{"compound": "wurtzite AlN", "space_group": "P63mc", "system": "B on Al's site next to a vacancy of N, charge 0, spin 1/2, about Cs symmetry, nucleus: Al with 4 N at 1.88 to 1.91 Å, 2.87 Å from the atom with the most spin, mean of 2 alike, the higher in isotropic coupling's size of 2 such", "method": "PBEsol on HSE06 geometries", "aluminum-27 nuclear quadrupole coupling eQV_zz/h [MHz]": 1.73, "Voronoi spin population of the atom [electrons]": 0.018}